Simulation summary

Calculations on Ni3Cu [Cmmm] with MACE-MPA-0 (machine-learned potential) yield a heat of formation of 0.08 eV atom⁻¹.
Calculations on GeSi3O8 [Pmmm] with LAK yield a theoretical VBM–CBM gap of 5.11 eV.